At the GGA-PBEsol level, triclinic SbAsN2O2 (space group P1, No. 1) shows a low-frequency dielectric constant of 8.1.

At the GGA-PBEsol level, tetragonal LuNaRb2F6 (space group I4/m, No. 87) shows a low-frequency dielectric constant of 9.7.

At the GGA-PBEsol level, cubic SnMgF6 (space group Fm-3m, No. 225) shows a low-frequency dielectric constant of 4.7.

According to GGA-PBEsol, trigonal ZnBaO2 (space group P3121, No. 152) (-3.6% uniaxial strain along [0001]) has a low-frequency dielectric constant of 14.0.

At the SG4 level, KTlI2 (space group R3m) (+3% uniaxial strain along [11-20]) shows a low-frequency dielectric constant of 10.6.

According to r²SCAN, hexagonal delafossite CuYO2 (+1.2% shear strain between [11-20] and [1-100]) has a low-frequency dielectric constant of 10.3.

According to GGA-PBEsol, rhombohedral InLu3C6N12 (space group R3, No. 146) has a low-frequency dielectric constant of 9.1.

According to r²SCAN+D3(BJ)-ATM, Cs5CuSb2 (space group R-3m) has a low-frequency dielectric constant of 13.3.

At the GGA-PBEsol level, rhombohedral SnSrLa2O6 (space group R-3, No. 148) shows a low-frequency dielectric constant of 18.7.

At the GGA-PBEsol level, Cu3TaSeS2Te (space group Cm) shows a low-frequency dielectric constant of 7.9.

At the GGA-PBEsol level, MgZnC2N4 (space group R-3m) (1 + 1 superlattice) shows a low-frequency dielectric constant of 11.7.

At the GGA-PBEsol level, AgAuI2 (space group P63/mmc) (remark: doubtful) shows a low-frequency dielectric constant of 8.1.

According to r²SCAN, ZnCdTe2 (space group Pmn21) has a low-frequency dielectric constant of 10.8.

According to GGA-PBEsol, rhombohedral SnCdO3 (space group R3c, No. 161) (remark: doubtful) has a low-frequency dielectric constant of 16.3.

At the r²SCAN level, ZnTa2O6 (space group C2) shows a low-frequency dielectric constant of 14.1. Experimentally, ZnTa2O6 (Pbcn) has a static permittivity of 38 (ceramic, at microwave frequency).

According to r²SCAN, Sr2BiInS5 (space group Cmc21) has a low-frequency dielectric constant of 27.1.

According to GGA-PBEsol, monoclinic Al2Te3 (space group Cc, No. 9) (at 0.5 GPa) has a low-frequency dielectric constant of 11.5.

According to r²SCAN, triclinic AuGaIn2O6 (space group P-1, No. 2) has a low-frequency dielectric constant of 16.6.

At the GGA-PBEsol level, orthorhombic NbScO4 (space group Cmc21, No. 36) shows a low-frequency dielectric constant of 26.0.

According to GGA-PBEsol, cubic RhTiP (space group F-43m, No. 216) has a low-frequency dielectric constant of 24.9.

At the r²SCAN+D3(BJ)-ATM level, trigonal AgYTe2 (space group P-3m1, No. 164) shows a low-frequency dielectric constant of 22.1.

According to GGA-PBEsol, rhombohedral YMg2SbO6 (space group R-3, No. 148) (on the lattice of Mg2BiSbO6) has a low-frequency dielectric constant of 13.8.

According to PBEsol+U, FrAgO2 (space group Cmcm) has a low-frequency dielectric constant of 7.4.

At the r²SCAN level, monoclinic Sc2SrBaS6 (space group Cm, No. 8) shows a low-frequency dielectric constant of 13.2.

According to r²SCAN, hexagonal NaBrF2 (space group P63/mmc, No. 194) (-0.5% uniaxial strain along [0001]) has a low-frequency dielectric constant of 6.3.

According to r²SCAN, Ba2GaSbO6 (space group Fm-3m) (remark: doubtful) has a low-frequency dielectric constant of 18.6.

At the GGA-PBEsol level, orthorhombic Li5NBr2 (space group Immm, No. 71) (at 8 GPa) shows a low-frequency dielectric constant of 6.8.

According to r²SCAN, monoclinic Cd2SrRb2S4 (space group C2/m, No. 12) (+1% biaxial strain in the (001) plane) has a low-frequency dielectric constant of 10.0.

At the GGA-PBEsol level, monoclinic Ga2CaSiP3N (space group Cm, No. 8) (remark: doubtful) shows a low-frequency dielectric constant of 17.4.

At the GGA-PBEsol level, BaSrSc2Se6 (space group Cm) shows a low-frequency dielectric constant of 19.0.

According to GGA-PBEsol, Ba2LuPO6 (space group Fm-3m) has a low-frequency dielectric constant of 20.5.

According to GGA-PBEsol, rhombohedral NiSrF6 (space group R-3m, No. 166) (remark: doubtful: two programs disagree under PBEsol) has a low-frequency dielectric constant of 12.1.